DFT results

According to r2SCAN on r2SCAN+rVV10 geometries, a free-standing (001) slab of polar orthorhombic (Pca21) HfO2 with 6 cation layers (polar axis c, 1×2 cell, with 2 × (OH⁻ added on the positive face and H⁺ added on the negative face), doped with 1 Ta for Hf and 1 N for O per 52 Å² cell, dopants in the outermost cation layer at the polarization's negative face) (remark: not checked against measurements; includes a lasting rearrangement of the host) has a solution energy (taking up monoclinic TaON and giving off monoclinic HfO2) of -0.729 eV per Ta.